Simulation summary

ThAl$_3$ (P6$_3$/mmc), neutral Th$_\text{Al}$, Th-rich limit, 24-atom supercell by r2SCAN+SOC (remark: doubtful: it includes the strain energy of another functional's geometry) → formation energy 1.7 eV
InScN$_2$ (P3m1), neutral In$_\text{i}$, 36-atom cell, chemical potentials of the pure elements by SevenNet-l3i5 (machine-learned potential) → formation energy 4.3 eV